Simulation summary

Task: estimate the r²SCAN+rVV10 result for K3SnIrCl8 in Pmn2_1.
Answer: elastic tensor component C11 29.4 GPa, elastic tensor component C12 13.9 GPa, elastic tensor component C13 14.3 GPa, elastic tensor component C22 36.7 GPa, elastic tensor component C23 13.4 GPa and elastic tensor component C33 25.3 GPa

Q: What does r²SCAN+rVV10 give for indium sesquiselenide (In2Se3) in I4_1md?
A: The elastic tensor component C11 is 44.9 GPa, the elastic tensor component C12 is 9.6 GPa, the elastic tensor component C13 is 8.0 GPa, the elastic tensor component C33 is 31.4 GPa, the elastic tensor component C44 is 12.2 GPa and the elastic tensor component C66 is 3.0 GPa.

Q: What does r²SCAN give for Y3SeS2 in Immm?
A: The elastic tensor component C11 is 150 GPa, the elastic tensor component C12 is 27.0 GPa, the elastic tensor component C13 is 102 GPa, the elastic tensor component C22 is 230 GPa, the elastic tensor component C23 is 27.2 GPa and the elastic tensor component C33 is 151 GPa.

Task: estimate the r²SCAN result for Pd3ScO6 in Cmmm.
Answer: elastic tensor component C44 31.8 GPa, elastic tensor component C55 57.3 GPa and elastic tensor component C66 85.0 GPa